Al$_{12}$W$_5$O$_{33}$ (space group #167) / r2SCAN meta-GGA / net moment 0.0 μB/atom
Zn$_3$BN$_3$ (space group #143) / r2SCAN meta-GGA / net moment 0.0 μB/atom
TiRuO$_4$ (space group #9) / r2SCAN+U / net moment 0.0 μB/atom
Ti$_6$Mo$_2$Ge (space group #148) / r2SCAN meta-GGA (remark: the magnetic order is undecided) / net moment 0.3 μB/atom
CoPdGa$_2$ (space group #225) / r2SCAN meta-GGA / net moment 0.0 μB/atom
ordered Ba$_{0.4}$Sr$_{0.6}$O (space group #166) / r2SCAN meta-GGA / net moment 0.0 μB/atom
GeTeSe4 (space group P21/c) / r2SCAN+rVV10 / net moment 0.0 μB/atom
Cr$_2$Si (space group #71) / r2SCAN meta-GGA / net moment 0.7 μB/atom
HfZnP (space group P21/m) / r2SCAN+rVV10 / net moment 0.0 μB/atom
Ti$_2$SnRu$_3$O$_{12}$ (space group #109) / r2SCAN+U / net moment 0.0 μB/atom
ZrSnSiO$_6$ (space group #12) / r2SCAN+rVV10 / net moment 0.0 μB/atom
BaAg2MnO6 (space group Pnma) / r2SCAN meta-GGA / net moment 0.0 μB/atom
Mg$_5$B$_4$ (space group #164) / r2SCAN meta-GGA / net moment 0.0 μB/atom
Ta$_6$MnCo$_9$Si$_2$ (space group #164) / r2SCAN meta-GGA / net moment 0.0 μB/atom
GaF3 (space group P6322) / r2SCAN+U / net moment 0.0 μB/atom
Fe$_3$Ru$_3$Ag (space group #12) / r2SCAN meta-GGA (remark: the magnetic order is undecided) / net moment 1.2 μB/atom
LiGaS$_2$ (space group #29) / r2SCANh / net moment 0.0 μB/atom
Tm$_3$Y$_{13}$O$_{24}$ (space group #1) / r2SCAN meta-GGA (remark: 4f moments left out) / net moment 0.0 μB/atom
ScCrTaO7 (space group P-3m1) / r2SCAN+rVV10 / net moment 0.0 μB/atom
CuBe$_4$O$_5$ (space group #131) / r2SCAN+U / net moment 0.0 μB/atom
MoIrAl3 (space group P-62m) / r2SCAN meta-GGA / net moment 0.0 μB/atom
Sc$_2$InN$_3$ (space group #139) / r2SCAN meta-GGA / net moment 0.0 μB/atom
La$_2$NiO$_5$ (space group #14) / r2SCAN meta-GGA / net moment 0.0 μB/atom
(H$_3$O)FeO(AsF$_6$)$_2$ (space group #62) / r2SCAN+U+rVV10 / net moment 0.0 μB/atom